{"compound": "Si: silicon with 2 P added and 3 Si removed, in charge state +1, structure ddafbe", "method": "PBEsol", "energy relative to the starting structure [eV]": -0.47}